DFT results

Formula; Space group; Case; Functional; Result
monoclinic C3Te2Y6; C2/m, no. 12; wavelength: 1550, thickness: 10; r2SCAN; "yellowness (b*) 4; CIE 1976 a,b chroma 4; solar-weighted absorptance of a planar surface 68 %; T_vis (daylight, 10 nm thick film) 45 %; energy width of the hyperbolic regime 0.00 eV; polarised reflectance contrast ΔR at 1550 nm 15 points"
RbHf2Se6; Immm; wavelength: 633, thickness: 10; r2SCAN+rVV10; "yellowness (b*) 14; CIE 1976 a,b chroma 14; solar-weighted absorptance of a planar surface 59 %; T_vis (daylight, 10 nm thick film) 69 %; energy width of the hyperbolic regime 1.90 eV; polarised reflectance contrast ΔR at 633 nm 41 points"
orthorhombic As2Ba2Sc; Ibam, no. 72; wavelength: 633, thickness: 10; PBEsol; "yellowness (b*) -3; CIE 1976 a,b chroma 3; solar-weighted absorptance of a planar surface 69 %; T_vis (daylight, 10 nm thick film) 50 %; energy width of the hyperbolic regime 0.00 eV; polarised reflectance contrast ΔR at 633 nm 3 points"
tetragonal Al2MnNi; P4/mmm, no. 123; wavelength: 633, thickness: 10; r2SCAN; "yellowness (b*) -1; CIE 1976 a,b chroma 2; solar-weighted absorptance of a planar surface 42 %; T_vis (daylight, 10 nm thick film) 34 %; energy width of the hyperbolic regime 0.00 eV; polarised reflectance contrast ΔR at 633 nm 4 points"
V6SiC3; P21/m; wavelength: 633, thickness: 10; PBEsol; "yellowness (b*) 4; CIE 1976 a,b chroma 4; solar-weighted absorptance of a planar surface 41 %; T_vis (daylight, 10 nm thick film) 21 %; energy width of the hyperbolic regime 0.00 eV; polarised reflectance contrast ΔR at 633 nm 1 points"
hexagonal CaGaGe; P63/mmc, no. 194; wavelength: 555, thickness: 200; PBEsol; "yellowness (b*) 1; CIE 1976 a,b chroma 1; solar-weighted absorptance of a planar surface 45 %; T_vis (daylight, 200 nm thick film) 0.00 %; energy width of the hyperbolic regime 0.00 eV; polarised reflectance contrast ΔR at 555 nm 9 points"
orthorhombic AuPd8Te2; Pnma, no. 62; wavelength: 633, thickness: 10; r2SCAN; "yellowness (b*) 5; CIE 1976 a,b chroma 5.1; solar-weighted absorptance of a planar surface 37 %; T_vis (daylight, 10 nm thick film) 24 %; energy width of the hyperbolic regime 0.00 eV; polarised reflectance contrast ΔR at 633 nm 1 points"
orthorhombic C3Cr2Nb2; Cmcm, no. 63; wavelength: 633, thickness: 10; r2SCAN; "yellowness (b*) 3; CIE 1976 a,b chroma 3; solar-weighted absorptance of a planar surface 43 %; T_vis (daylight, 10 nm thick film) 21 %; energy width of the hyperbolic regime 0.00 eV; polarised reflectance contrast ΔR at 633 nm 4 points"
HfTi5N5; Cm; wavelength: 496, thickness: 10; r2SCAN; "yellowness (b*) 6; CIE 1976 a,b chroma 6; solar-weighted absorptance of a planar surface 33 %; T_vis (daylight, 10 nm thick film) 26 %; energy width of the hyperbolic regime 0.00 eV; polarised reflectance contrast ΔR at 496 nm 4 points"
tetragonal HfSbSc; P4/nmm, no. 129; wavelength: 775, thickness: 10; r2SCAN+rVV10; "yellowness (b*) 2; CIE 1976 a,b chroma 3; solar-weighted absorptance of a planar surface 50 %; T_vis (daylight, 10 nm thick film) 34 %; energy width of the hyperbolic regime 0.00 eV; polarised reflectance contrast ΔR at 775 nm 3 points"
GeTe2; P-3m1; wavelength: 633, thickness: 10; r2SCAN; "yellowness (b*) 9; CIE 1976 a,b chroma 11; solar-weighted absorptance of a planar surface 18 %; T_vis (daylight, 10 nm thick film) 33 %; energy width of the hyperbolic regime 0.00 eV; polarised reflectance contrast ΔR at 633 nm 6 points"
tetragonal C4TaZr4; I4/m, no. 87; wavelength: 633, thickness: 10; PBEsol; "yellowness (b*) 3; CIE 1976 a,b chroma 4; solar-weighted absorptance of a planar surface 49 %; T_vis (daylight, 10 nm thick film) 31 %; energy width of the hyperbolic regime 0.00 eV; polarised reflectance contrast ΔR at 633 nm 2 points"
tetragonal Ge3Pb; P-4m2, no. 115; wavelength: 1000, thickness: 10; r2SCAN+rVV10; "yellowness (b*) -2; CIE 1976 a,b chroma 2; solar-weighted absorptance of a planar surface 54 %; T_vis (daylight, 10 nm thick film) 29 %; energy width of the hyperbolic regime 0.00 eV; polarised reflectance contrast ΔR at 1000 nm 5 points"
La2Te; R-3m; wavelength: 633, thickness: 10; PBEsol; "yellowness (b*) 6; CIE 1976 a,b chroma 12; solar-weighted absorptance of a planar surface 50 %; T_vis (daylight, 10 nm thick film) 55 %; energy width of the hyperbolic regime 0.00 eV; polarised reflectance contrast ΔR at 633 nm 2 points"
monoclinic Au3Li6Tl; P21/m, no. 11; wavelength: 1240, thickness: 10; r2SCAN; "yellowness (b*) 0.0; CIE 1976 a,b chroma 1; solar-weighted absorptance of a planar surface 26 %; T_vis (daylight, 10 nm thick film) 25 %; energy width of the hyperbolic regime 0.00 eV; polarised reflectance contrast ΔR at 1240 nm 9 points"
orthorhombic CaGe3La; Fmmm, no. 69; wavelength: 555, thickness: 200; PBEsol; "yellowness (b*) -2; CIE 1976 a,b chroma 2; solar-weighted absorptance of a planar surface 51 %; T_vis (daylight, 200 nm thick film) 0.00 %; energy width of the hyperbolic regime 0.00 eV; polarised reflectance contrast ΔR at 555 nm 11 points"
Zr2SeS2; C2/m; wavelength: 555, thickness: 200; PBEsol; "yellowness (b*) 1; CIE 1976 a,b chroma 3; solar-weighted absorptance of a planar surface 55 %; T_vis (daylight, 200 nm thick film) 0.00 %; energy width of the hyperbolic regime 0.00 eV; polarised reflectance contrast ΔR at 555 nm 9 points"
orthorhombic Te3Y4Zn; Cmcm, no. 63; wavelength: 633, thickness: 10; r2SCAN+rVV10; "yellowness (b*) 11; CIE 1976 a,b chroma 13; solar-weighted absorptance of a planar surface 56 %; T_vis (daylight, 10 nm thick film) 55 %; energy width of the hyperbolic regime 0.00 eV; polarised reflectance contrast ΔR at 633 nm 5 points"
hexagonal Ca5CuPb3; P63/mcm, no. 193; wavelength: 555, thickness: 200; PBEsol; "yellowness (b*) 3; CIE 1976 a,b chroma 3; solar-weighted absorptance of a planar surface 42 %; T_vis (daylight, 200 nm thick film) 0.00 %; energy width of the hyperbolic regime 0.00 eV; polarised reflectance contrast ΔR at 555 nm 9 points"
Y10In3Bi3; P-62m; wavelength: 633, thickness: 10; PBEsol; "yellowness (b*) 5; CIE 1976 a,b chroma 5; solar-weighted absorptance of a planar surface 50 %; T_vis (daylight, 10 nm thick film) 28 %; energy width of the hyperbolic regime 0.00 eV; polarised reflectance contrast ΔR at 633 nm 3 points"
hexagonal Ho5NiPb3; P63/mcm, no. 193; wavelength: 300, thickness: 10; PBEsol; "yellowness (b*) -3; CIE 1976 a,b chroma 4; solar-weighted absorptance of a planar surface 47 %; T_vis (daylight, 10 nm thick film) 26 %; energy width of the hyperbolic regime 0.00 eV; polarised reflectance contrast ΔR at 300 nm 4 points"
CSnV2 MAX phase; -; wavelength: 555, thickness: 200; PBEsol; "yellowness (b*) 1; CIE 1976 a,b chroma 1; solar-weighted absorptance of a planar surface 43 %; T_vis (daylight, 200 nm thick film) 0.00 %; energy width of the hyperbolic regime 0.00 eV; polarised reflectance contrast ΔR at 555 nm 9 points"
InSnBi; I41md; wavelength: 555, thickness: 200; PBEsol; "yellowness (b*) -3; CIE 1976 a,b chroma 3; solar-weighted absorptance of a planar surface 53 %; T_vis (daylight, 200 nm thick film) 0.00 %; energy width of the hyperbolic regime 0.00 eV; polarised reflectance contrast ΔR at 555 nm 12 points"
tetragonal Al2WZn; I4/mmm, no. 139; wavelength: 633, thickness: 10; r2SCAN; "yellowness (b*) -6; CIE 1976 a,b chroma 6; solar-weighted absorptance of a planar surface 55 %; T_vis (daylight, 10 nm thick film) 21 %; energy width of the hyperbolic regime 0.00 eV; polarised reflectance contrast ΔR at 633 nm 9 points"